Computed values

| Crystal | Symmetry | Functional | Remark | E_form [eV per atom] | experimental value |
|---|---|---|---|---|---|
| TaRu5Si4 | #123 | r2SCAN+D3(BJ)-ATM+SOC | doubtful: it includes the strain energy of another functional's geometry | -0.65 | - |
| Cd2GeSiP4 | #82 | r²SCAN | - | -0.22 | - |
| Ba8CuGa2 | #12 | HSE | doubtful: it includes the strain energy of another functional's geometry | -0.12 | - |
| alpha-Fe2O3 | #167 | HSE | doubtful: it includes the strain energy of another functional's geometry | -1.66 | formation enthalpy = -196.5 kcal/mol (α, 298 K) |
| ordered Ta0.75Nb0.25N | #44 | GGA-PBEsol | - | -1.37 | - |
| Pt8PdAl2 | #12 | TM | doubtful: it includes the strain energy of another functional's geometry | -0.45 | - |
| Ba2In2Bi2P | #12 | HSE | doubtful: it includes the strain energy of another functional's geometry | -0.67 | - |
| K2Na2Ag2SbBi | #6 | LDA | - | -0.31 | - |